First-principles data

diamond cubic Si in Fd-3m, interstitial H, net spin 0 μB at charge +1 and 1 μB at charge 0; DD-r2SCAN (remark: one charge is never the lowest (negative U)); total mass-weighted distortion ΔQ (+1/0): 0.57 amu^½ Å; maximum atomic displacement between charge states +1 and 0: 0.04 Å
a-InGaZnO (In:Ga:Zn = 1:1:2), O atom (neighbours Ga at 1.89 Å (which has 4 O), Zn at 1.99 Å (4 O), In at 2.07 Å (5 O), Zn at 2.29 Å (5 O)), defect-free, quenched sample 1, 1 eV broadening, energy scale calibrated to ZnO's measured peak; r2SCAN with half a core hole (remark: such values missed their lab check; a learned potential made the glass); leading-edge position of the O K-edge XAS at σ_abs = 0.25 Mb: 531.68 eV; O K-edge XAS centroid (528–548 eV): 538.88 eV; O K-edge NEXAFS peak position (1st of 4): 533.4 eV; photon energy of O K-edge absorption peak 2 of 4: 537.2 eV; energy of the 3rd of 4 peaks in the O K-edge XAS spectrum: 538.6 eV; O K-edge XANES peak energy (peak 4 of 4): 541.4 eV
loss of Cl⁻ from gaseous InCl2(OSiH3)⁻ to give InCl(OSiH3); ωB97M-V//ωB97X-D3(BJ) (remark: not checked against measurements); ΔE of dissociation at 0 K: 2.52 eV
amorphous SiO2 with 4.1 OH/nm², reaction O-H* + AlMe3 → O-AlMe2* + CH4 (AlMe3 = trimethylaluminium) at a full inhibitor layer of acetic acid (bound by AcOH + OH* → C2H3O2* + H2O; 3.4 per nm²), less one molecule per cell,, 1.45 nm² cell; r2SCAN+rVV10 (remark: one patch of a glass that a learned potential made; the slab has a lower form); Bader charge on the reacting O atom in the transition state: -1.58 e; Bader charge on the reacting H atom in the transition state: 0.55 e; Bader charge on the reacting Al atom in the transition state: 2.42 e; Bader charge on the reacting C atom in the transition state: -0.69 e
Ru substituting for one Ir atom 2.2 Å beneath the stepped Ir(211) surface; rev-vdW-DF2 (remark: this method missed its lab check on pure metals); substitution energy of Ru for Ir relative to bulk Ru and bulk Ir: -0.21 eV; seg. energy (ref. like site at depth 4.6 Å, negative favors this site): -0.04 eV
hexagonal boron nitride, Ni replacing B; r2SCAN+rVV10 with HSE06 band edges (remark: less sure for a partly filled d or f shell; a charge may not be stable; the host's gap may be too narrow; this method missed its lab check); trap level E_t − E_v (-1/-2): 5.26 eV; trap depth E_c − E_t (-1/-2): 0.25 eV
CuAl2 in I4/mcm, free-standing 2.9 nm thick (100) film, 29 atomic layers, both faces Al-terminated and cut 1.09 Å above the next Al layer, 300 K, current along [010]; DFT-r2SCAN (remark: not checked against measurements); ballistic Landauer conductance per unit width at μ − E_F = -0.2 eV: 26.8 G₀/nm; ballistic Landauer conductance per unit width at μ − E_F = -0.1 eV: 27.1 G₀/nm; ballistic Landauer conductance per unit width at μ − E_F = +0.1 eV: 26.9 G₀/nm; ballistic Landauer conductance per unit width at μ − E_F = +0.2 eV: 27.6 G₀/nm
anatase (titanium dioxide), Mn replacing Ti, in its lowest form at each charge; DFT-r2SCAN (remark: the supercell may bias an open shell's anisotropy; not checked against measurements); lowest diagonal component of the elastic dipole tensor in its principal axes, for charge state -1 and a Fermi level at the valence band edge (positive if it swells the crystal): -1.7 eV; middle eigenvalue of the elastic dipole tensor, charge state -1, E_F at the valence band maximum (positive for lattice expansion): 4.9 eV; maximum eigenvalue of the elastic dipole tensor P_ij for q = -1 and E_F = E_VBM (positive = expansive): 4.9 eV